fluorite-type mercury(II) fluoride by the relaxation of a second structure type (r²SCAN) -> theoretical change of the functional's gap to the rutile form 0.16 eV, change of volume to the rutile form 17.3 %
lead(II) bromide [Fm-3m, no. 225] by the relaxation of a second structure type (r²SCAN) -> theoretical change of the functional's gap to the rutile form -0.19 eV, change of volume to the rutile form 15.8 %